| Compound | Case | Method | Length of the Ge-Si bond anchoring it to the surface prior to recoil [Å] | Length of its Ge-Ge bond to the surface (before the kick) [Å] | Mean Ge-H bond length within the group (before the kick) [Å] | Group Bader charge q$_{Bader}$ before recoil [e] |
|---|---|---|---|---|---|---|
| (2×1)-reconstructed Si$_{0.5}$Ge$_{0.5}$(100) surface with one H bonded to each dimer atom and 4.9 HCl per nm² added afterward | recoil ejection of GeH2 from the surface, kick along the outward normal to the group GeH2 as a whole, which has 1 Ge-Si and 1 Ge-Ge bonds to the surface and whose Ge lies 3.36 Å below the highest atom, 1.22 nm² cell at 0 K | r²SCAN | 2.38 | 2.42 | 1.54 | -0.06 |